Calculated properties

PET-OMAD-S (machine-learned potential) gives YNb2V4Sn6 [C222] a formation energy of -0.3 eV/atom.